First-principles data

gas-phase ion-pair formation e⁻ + HfCl2(NEt2) → HfCl(NEt2)⁺ (rearranged) + Cl⁻ + e⁻ by r2SCAN-D4//ωB97X-D3(BJ) (remark: not checked against measurements) => thermochemical onset at 0 K 7.72 eV
dissociative (e,2e) reaction of gas-phase BrNO leading to neutral NO and the Br⁺ ion by r2SCAN-D4//ωB97X-D3(BJ) (remark: not checked against measurements) => thermochemical onset at 0 K 13.33 eV
the gas-phase ion-pair formation e⁻ + NFBr → NF⁺ + Br⁻ + e⁻ by ωB97M-V//ωB97X-D3(BJ) (remark: not checked against measurements) => thermochemical onset at 0 K 10.38 eV
dissociative electron ionisation of an isolated MgCl(OH) molecule into Mg(OH)⁺, atomic chlorine and 2 outgoing electrons by B2GP-PLYP-D3(BJ)//ωB97X-D3(BJ) (remark: not checked against measurements) => thermochemical onset at 0 K 12.18 eV
the gas-phase dissociative electron attachment e⁻ + FeI2(CO)4 → FeI(CO)4⁻ + I by B2GP-PLYP-D3(BJ)//ωB97X-D3(BJ) (remark: not checked against measurements; the double hybrid and the other functionals disagree) => thermochemical onset at 0 K -3.00 eV
gas-phase dissociative ionization e⁻ + AlMe(OMe)2 → Al(OMe)2⁺ + CH3 + 2 e⁻ by PBE0-D3(BJ)//ωB97X-D3(BJ) (remark: not checked against measurements) => thermochemical onset at 0 K 10.41 eV
the gas-phase dissociative ionization e⁻ + BCl2(OH) → BCl(OH) + Cl⁺ + 2 e⁻ by PBE0-D3(BJ)//ωB97X-D3(BJ) (remark: not checked against measurements) => thermochemical onset at 0 K 18.04 eV
gas-phase dissociative electron attachment e⁻ + SnCl3(dmae) → SnCl3⁻ + dmae, dmae: 2-dimethylaminoethoxo by ωB97M-V//ωB97X-D3(BJ) (remark: not checked against measurements) => thermochemical onset at 0 K -0.36 eV
the gas-phase ion-pair formation e⁻ + WO2(OiPr)2 → WO2(OiPr)⁻ + OiPr⁺ (rearranged) + e⁻ by ωB97M-V//ωB97X-D3(BJ) (remark: not checked against measurements) => thermochemical onset at 0 K 8.20 eV
the gas-phase ion-pair formation e⁻ + AsH(OMe) → As(OMe)⁺ + H⁻ + e⁻ by ωB97M-V//ωB97X-D3(BJ) (remark: not checked against measurements) => thermochemical onset at 0 K 10.03 eV
dissociative electron attachment to gas-phase COI2 yielding CI2⁻ + O by PBE0-D3(BJ)//ωB97X-D3(BJ) (remark: not checked against measurements) => thermochemical onset at 0 K 5.09 eV
ion-pair production in the gas phase (e + BF(NH2)2 → BF(NH2)⁺ + NH2⁻ + e) by B2GP-PLYP-D3(BJ)//ωB97X-D3(BJ) (remark: not checked against measurements) => thermochemical onset at 0 K 12.03 eV
gas-phase ion-pair formation e⁻ + c-C3H6 → C3H5⁺ (SMILES [CH]1CC1) (rearranged) + H⁻ + e⁻, parent molecule: cyclopropane by B2GP-PLYP-D3(BJ)//ωB97X-D3(BJ) (remark: not checked against measurements) => thermochemical onset at 0 K 10.73 eV
gas-phase ion-pair formation e⁻ + ZnMeF → ZnF⁻ + CH3⁺ + e⁻ by ωB97M-V//ωB97X-D3(BJ) (remark: not checked against measurements) => thermochemical onset at 0 K 11.05 eV
Cl⁻ formation from gaseous SiCl2(SH) by electron-induced ion-pair dissociation, leaving SiCl(SH)⁺ by B2GP-PLYP-D3(BJ)//ωB97X-D3(BJ) (remark: not checked against measurements) => thermochemical onset at 0 K 8.28 eV
the gas-phase dissociative ionization e⁻ + AlF3(NCMe) → AlF2(NCMe) + F⁺ + 2 e⁻, NCMe: acetonitrile by PBE0-D3(BJ)//ωB97X-D3(BJ) (remark: not checked against measurements) => thermochemical onset at 0 K 24.30 eV